Calculations on the recoil ejection of GeF from the surface of initially bare Ge(100), with buckled dimers (p(2×2)), then modified (added F: 12.5 per nm²) (kick along the outward normal to the group GeF as a whole, which has 2 Ge-Ge and 2 Ge-F bonds to the surface and whose Ge lies 1.73 Å below the highest atom, 1.28 nm² cell at 0 K, one trajectory after a recoil of 5.754 eV) with r2SCAN molecular dynamics yield a normal kinetic energy of GeF at 147.75 fs of 1.59 eV and a normal kinetic energy of GeF at 177.17 fs of 1.37 eV.